DFT-HSE06 run on InAuSb(110) surface in F-43m, 4.7 Å slab (remark: doubtful: it includes the strain energy of another functional's geometry) finished: specific surface energy = 0.4 J m⁻²
DFT-r2SCAN run on L12-ordered CuAu3, gold-site mercury (HgAu), 4.17% Hg doping finished: cell length a = 4.021 Å, average bond length at the dopant site (12 nearest neighbors) = 2.870 Å, ΔV/V (per-atom volumes) = 0.773 %
DFT (LDA) run on tetragonal TiSrO3 in I4/mcm, titanium-site gold (AuTi), site fraction 1/8 (remark: doubtful: it includes the strain energy of another functional's geometry) finished: energy of substitution = 10.9 eV
optB88-vdW run on Bi2O2Se in I4/mmm, Si substituting for O, 1 in 10 finished: theoretical occupied-unoccupied gap = 0.000 eV
DFT-r2SCAN run on ZnIr2Sc3(110) surface in P4/mmm, 9.0 Å slab finished: vacuum work function = 3.9 eV
rVV10 run on PbGeSe2 in Cm finished: D_calc = 6.303 g/cm3, average nearest-neighbor distance = 2.745 Å, average nearest-neighbor distance around Ge (CN = 3) = 2.659 Å, average nearest-neighbor distance around Pb (CN = 3) = 2.831 Å
PET-OMat-S (machine-learned potential) run on AlGa4P5 in R3m finished: Hill shear modulus = 49.34 GPa, VRH Young's modulus = 121.8 GPa, elastic stiffness constant C11 = 150.3 GPa, elastic stiffness constant C12 = 44.14 GPa, elastic stiffness constant C13 = 34.61 GPa, elastic stiffness constant C33 = 160.0 GPa
SOGGA11 run on Ti3Nb2C5 in R-3m, carbon-site nitrogen (NC) (site 2 of 3), site fraction 1/20 finished: mean density of states in a window of roughly ±0.4 eV centred on E_F = 0.303 states/eV per atom
DFT-PBEsol run on cubic perovskite SnBaO3, tin-site ruthenium (RuSn), site fraction 1/8 finished: net magnetic moment of the simulation cell (spin only) = 2.074 μ_B, highest spin moment of any atom = 1.214 μ_B
DFT-r2SCAN run on InGa5N4As2 in Cm finished: cell length a = 13.00 Å, b-axis length = 3.508 Å, cell length c = 8.355 Å
DFT-PBEsol run on La3ZnAl3Si2 in P-62m, (10-10) surface, 18.7 Å film finished: mean density of states in a window of roughly ±0.2 eV centred on E_F = 0.398 states/eV per atom
DFT-HSE06 run on LiPdH in P4/mmm, (110) surface, 21.4 Å film finished: theoretical VBM–CBM gap = 0.0 eV
HISS run on NaGeP(11-20) surface in P6_3mc, 7.2 Å slab finished: theoretical VBM–CBM gap = 1.3 eV
DFT-HSE06 run on Al6N4AsP in Cm finished: formation energy from the elements = -1.1 eV/atom
DFT (LDA) run on HgCd2MgSe4 in I-42m finished: mean atomic volume = 27 A^3/atom
DFT-HSE06 run on PdSr2Ba6(111) surface in Fm-3m, 14.4 Å slab (remark: doubtful: it includes the strain energy of another functional's geometry) finished: specific surface energy = 0.3 J m⁻²
r2SCAN+D3(BJ)-ATM run on InCuTe2 in I-42d, copper-site zirconium (ZrCu), site fraction 1/8 (remark: doubtful: the moment doesn't fit the electron count, so bands are partly filled on this k-mesh) finished: theoretical occupied-unoccupied gap = 0.000 eV
DFT-r2SCAN run on Nb2TiPtS8 in P3m1, neutral antisite platinum on the sulfur sublattice (PtS) (site 2 of 8), simulation box of 36 atoms finished: mean density of states in a window of roughly ±0.4 eV centred on E_F = 0.389 states/eV per atom
vdW-DF-cx run on PbO2 in Pnma, lead-site niobium (NbPb), site fraction 1/8 (remark: doubtful: it includes the strain energy of another functional's geometry) finished: energy of substitution = -7.1 eV
DFT-r2SCAN run on Ni2TaTiSi4 in Pmm2 finished: mean density of states in a window of roughly ±0.4 eV centred on E_F = 0.582 states/eV per atom, Hill shear modulus = 78.76 GPa, VRH Young's modulus = 203.8 GPa, isotropic Poisson ratio (VRH) = 0.294, longitudinal wave velocity of the polycrystalline aggregate = 6.139 km/s, transverse sound velocity v_t of the polycrystalline aggregate = 3.316 km/s
r2SCAN+D3(BJ) run on LuH2Br in R-3m finished: formation energy from the elements = -1.3 eV/atom
r2SCAN+D3(BJ) run on Pd3NbZr4 in P4/mmm finished: mean density of states in a window of roughly ±0.2 eV centred on E_F = 1.059 states/eV per atom
DFT-r2SCAN run on Sc3PtAu2In3 in P31m, Ni substituting for Au, 1 in 6 finished: energy of substitution = 0.9 eV
DFT-HSE06 run on GaAl3P2As2 in P3m1, neutral As-on-P antisite (next to 4 Al), 32-atom cell finished: theoretical largest spacing between adjacent energy levels near the Fermi level = 2.063 eV, theoretical occupied-unoccupied gap = 2.063 eV